formula, space group, case, expt., theory, remark, result
B2 PdMn, -, -2% biaxial strain in the (111) plane, "unstrained PdMn (P4/mmm): ordered moment 4.4 μB (for Mn, neutron diffraction)", MS1, not the ground state, D(E) averaged from about 0.2 eV below to about 0.2 eV above EF 0.518 states/eV per atom; DOS spin polarization near EF -41.86 %; largest atomic spin magnetic moment 4.099 μB; strain energy 11.26 meV/atom; direction-averaged in-plane stress σip (positive for tension) -6.502 GPa
C2H2N2S, "Pnma, No. 62", at 4 GPa, -, LDA, -, calculated minimum direct band gap 1.912 eV
Sc3Ni2Cu, P-3m1, -0.8% biaxial strain in the (0001) plane, -, GGA-PBEsol, -, D(E) averaged from about 0.4 eV below to about 0.4 eV above EF 0.709 states/eV per atom; strain energy 1.105 meV/atom; direction-averaged in-plane stress σip (positive for tension) -1.531 GPa
Mo3NbSe6Te2, "P3m1, No. 156", -, -, v2-sregTM, "doubtful: the average over energy may be far from the value at the Fermi level itself, and can even change the other way", D(E) averaged from about 0.4 eV below to about 0.4 eV above EF 0.262 states/eV per atom
Mo8NbTa, "P4/m, No. 83", +0.5% biaxial strain in the (100) plane, -, CHGNet 0.3.0 (machine-learned potential), -, strain energy 0.473 meV/atom; direction-averaged in-plane stress σip (positive for tension) 0.892 GPa
KClF6, "R-3m, No. 166", +0.8% biaxial strain in the (11-20) plane, -, HSE06, -, strain along the (11-20) plane normal -0.565 %
Ti2LaKO6, "Amm2, No. 38", -, -, LDA, -, electron band mass 0.56 m0
Ga5In2PSb6, "R3m, No. 160", "+3.6% uniaxial strain along [0001], other dimensions held", -, CHGNet 0.3.0+D3(BJ) (machine-learned potential), doubtful: it relaxed to a cell whose proportions differ from the given one's by over 8%, strain energy 8.917 meV/atom; uniaxial normal stress (compression negative) 2.598 GPa
Rh4CoSi2, R-3m, -, -, r²SCAN, -, D(E) averaged from about 0.2 eV below to about 0.2 eV above EF 0.489 states/eV per atom; DOS spin polarization near EF -14.68 %; shear modulus (VRH average) 86.06 GPa; Young's modulus E in the Hill approximation 229.3 GPa; C11 339.9 GPa; C12 186.9 GPa
MgHg3CdTe5, "R3m, No. 160", -, -, HSE06, -, cell volume per atom 35.0 Å3/atom
Bi2Sr5OTe, "P4/mmm, No. 123", -, -, DSH, -, calculated minimum direct band gap 1.429 eV
In4Sb, P-3m1, -, -, PET-MAD-S 1.6 (machine-learned potential), without LO-TO splitting, highest phonon wavenumber at q = 0 (without LO–TO splitting) 104 cm-1
SrKP, "P4/nmm, No. 129", -, -, PET-OMAD-S+D3(BJ) (machine-learned potential), -, bulk modulus B 22 GPa
NiCo4RuTi4, "P4/mmm, No. 123", -, -, r²SCAN, doubtful: it includes the strain energy of another functional's geometry, heat of formation -0.29 eV per atom
NiCo5Fe2, "I4/mmm, No. 139", -, -, EAM (force field), -, bulk modulus B 161 GPa
C5H4N2O3Te2, "P-1, No. 2", -, -, N12-SX, -, calculated bandgap energy 2.69 eV
Co4Pd3Ni3, P3m1, -, -, HISS, -, magnetic moment per atom 1.06 μB per atom
Al2PtIrMg4, "P-6m2, No. 187", at 2 GPa, -, WC, -, cell volume per atom 17.2 Å3/atom
CdLiLaAs2, "P3m1, No. 156", -1.5% biaxial strain in the (0001) plane, -, HSE06, -, calculated bandgap energy 1.13 eV
Zr2InN, P63/mmc, +0.5% uniaxial strain along [0001], -, r²SCAN, -, cell volume per atom 17.5 Å3/atom
Ga2Au2Sr, "P4/nmm, No. 129", at 1 GPa, -, HSEsol+SOC, -, calculated bandgap energy 0.00 eV
C20H10N4Se2, P-1, -, -, rVV10, -, D_calc 1.950 g/cm³; average nearest-neighbor distance 1.219 Å; lattice parameter along the a axis 3.595 Å; cell parameter along the b axis 7.915 Å; c-axis length 14.36 Å; mean first-shell distance at the Se site 1.852 Å
palladium silicide (Pd2Si), "Fm-3m, No. 225", -, "Pd2Si (P-62m): band gap 0 eV (a metal, no gap)", vdW-DF3-opt1, -, calculated bandgap energy 0.00 eV
HfSn3S6Se2, P3m1, -, -, rev-vdW-DF2, -, calculated bandgap energy 0.27 eV
Sc2Sr3BaO6, "C2, No. 5", -, -, SevenNet-l3i5 (machine-learned potential), -, cell volume per atom 16.9 Å3/atom
LiPdSr2As2, "P-6m2, No. 187", -, -, HSE06, -, calculated bandgap energy 0.00 eV
NiBaO2, "Cmcm, No. 63", "+2.4% biaxial strain in the (100) plane, other dimensions held", -, r²SCAN, doubtful: two programs disagree under PBEsol, strain energy 10.47 meV/atom
MoW3Se7Te, P3m1, -, -, GFN1-xTB (tight binding), -, bulk modulus B 57 GPa
C10HgMn2O10, "P-1, No. 2", +4.5% biaxial strain in the (010) plane, -, HSE06, -, calculated minimum direct band gap 3.684 eV
bismuth sulfide (Bi2S3), "Pccn, No. 56", +2.4% biaxial strain in the (001) plane, "unstrained Bi2S3 (bismuthinite, Pnma): density 6.8 g/cm³", r²SCAN, -, lattice parameter along the a axis 5.754 Å; cell parameter along the b axis 16.13 Å; c-axis length 6.606 Å; D_calc 5.569 g/cm³; average nearest-neighbor distance 2.585 Å; minimum first-shell coordination distance d_min of Bi 2.569 Å
GdAu6Si2, P4/mmm, -, -, rev-vdW-DF2+U, -, magnetic moment per atom 0.79 μB per atom
Cu2RhIrMo4, "P4/mmm, No. 123", -, -, GGA-PBEsol, -, bulk modulus B 268 GPa